selenium [P3_121, trigonal], +2% uniaxial strain along [0001], other dimensions held
functional: optB88-vdW
E_strain: 2.690 meV per atom
uniaxial tensile stress (negative in compression): 1.612 GPa

SnGeSb2Te5 [R3m, rhombohedral], -1.2% biaxial strain in the (0001) plane
functional: r2SCAN+rVV10
E_strain: 2.329 meV per atom
average in-plane stress (σxx + σyy)/2 (tensile > 0): -0.962 GPa

InGa5PAs5 [Cm], -1.5% biaxial strain in the (010) plane
functional: PBE
E_strain: 4.778 meV per atom
average in-plane stress (σxx + σyy)/2 (tensile > 0): -2.058 GPa

AlGaN2 [P3m1, trigonal], -1% biaxial strain in the (11-20) plane
functional: PBE+D3
E_strain: 2.705 meV per atom
average in-plane stress (σxx + σyy)/2 (tensile > 0): -3.902 GPa